gaseous TaCl2Br⁻ (quartet, anion of: bromodichlorotantalum) was studied in ωB97X-D3(BJ), where its harmonic wavenumber (mode 1 of 6 in ascending order) equals 39 cm-1, its harmonic wavenumber (mode 2 of 6 in ascending order) equals 54 cm-1, its harmonic wavenumber (mode 3 of 6 in ascending order) equals 71 cm-1, its harmonic wavenumber (mode 4 of 6 in ascending order) equals 225 cm-1, its harmonic wavenumber (mode 5 of 6 in ascending order) equals 326 cm-1 and its harmonic wavenumber (mode 6 of 6 in ascending order) equals 332 cm-1. The Na-B pair (Na$_{i}$–B$_{Si}$) in low quartz (SiO$_{2}$) (charge 0, C1 symmetry, local vibrational mode: the 3rd highest of 3, in a phonon gap) was studied in RPBE at r2SCAN's lattice (remark: its lab check passed, but had no case like this; may lie within the host's longitudinal optical band), where its harmonic wavenumber equals 870 cm-1. The band of the bend of NH bonded to two Si (one mode per cell) at the reacting site after the step N-H* + Hf(OMe)4 → N-Hf(OMe)3* + MeOH on β-Si$_{3}$N$_{4}$(0001) covered with NH$_{2}$ (6.0 nm⁻²) and NH (6.0 nm⁻²) (slab model with a cell area of 1.5 nm²) was studied in r2SCAN+rVV10 (remark: such values missed their lab check in r2SCAN+rVV10; the product may have lower forms), where its harmonic wavenumber equals 1163 cm-1 and its harmonic wavenumber with D in place of H equals 1002 cm-1. The band of the Si-H stretch of SiH bonded to three Si (2 modes per cell) at the reacting site after the step SiH3CH3(g) → SiH2CH3* + H* (at two bonded surface atoms (bare Si and bare Si)) on H-terminated Si(110) (apart from the reaction site) (slab model with a cell area of 1.3 nm²) was studied in r2SCAN+rVV10 (remark: the product may have lower forms), where its harmonic wavenumber (intensity-weighted mean) equals 2138 cm-1, its anharmonic wavenumber (Morse estimate) equals 2058 cm-1 and its harmonic wavenumber with D in place of H equals 1538 cm-1. Within rev-vdW-DF2, the band of the bend of GeH bonded to two Ge and Si (mixed with the bend of GeH bonded to Ge and two Si; 2 modes per cell) on H-passivated Si$_{0.5}$Ge$_{0.5}$(100)-2×1 surface with one H atom per dimer atom (slab model with a cell area of 1.2 nm²) (remark: one random arrangement of the alloy) is found to have a harmonic wavenumber (intensity-weighted mean) of 525 cm-1. Within HSE06 at r2SCAN's lattice, Al-site Be (Be$_{Al}$) in α-Al$_{2}$O$_{3}$ (space group R$\bar{3}$c, #167) (charge +1, C1 but nearly C3 symmetry, local vibrational mode: the 2nd highest of 2) (remark: its lab check passed, but had no case like this; may lie within the host's longitudinal optical band) is found to have a harmonic wavenumber of 910 cm-1. The H-Al pair (H$_{i}$–Al$_{Ga}$) in InGaZnO$_{4}$ (space group P2/m, #10) (Ga and Zn ordered in rows, charge +1, C1 but nearly Cs symmetry, local vibrational mode: the 2nd highest of 4, a bend or wag of H across its bond to O) was studied in r2SCAN, where its harmonic wavenumber equals 864 cm-1 and its harmonic wavenumber (¹⁸O in place of ¹⁶O at an O 0.97 Å from the defect's H) equals 862 cm-1. The band of the Hf-O stretch of OH bonded to two Hf (mixed with the skeletal bend at Hf bonded to two Cl and four O; one mode per cell) at the reacting site after the step O-HfCl3* + H2O → O-HfCl2(OH)* + HCl (earlier: HfCl4 binds at O-H and loses Cl as HCl) on hydroxylated ($\bar{1}$11) surface of monoclinic HfO$_{2}$ with 2.3 terminal OH/nm² and 2.3 bridging OH/nm² (slab model with a cell area of 1.3 nm²) was studied in rev-vdW-DF2 (remark: such values missed their lab check in r2SCAN+rVV10; the product may have lower forms; less sure, as it couples to atoms that were held), where its harmonic wavenumber equals 420 cm-1. Si on N's site in wurtzite GaN (space group P63mc) (charge -1, C3v symmetry, local vibrational mode: the 2nd highest of 2, in a phonon gap) was studied in PBEsol at r2SCAN's lattice (remark: its lab check passed, but had no case like this), where its harmonic wavenumber equals 500 cm-1.